Computed values

BaCoIrAs2 [F222] / PBEsol+SOC (remark: doubtful: it includes the strain energy of another functional's geometry) / energy of mixing ΔE_mix (reference states: BaIr2As2 and BaCo2As2, both in space group I4/mmm) 10.96 meV/atom